[PBEsol] cubic TbYNi4 (F-43m): lattice constant a = 7.050 Å
[LDA] Bi3Se4, S substituting for Se (3-fold site) in a sheet, 1 in 16: lattice constant a = 4.227 Å, height between the outermost atoms = 9.933 Å, mean distance from the doped site to its 3 nearest neighbours = 2.700 Å, change in area per atom = -0.372 %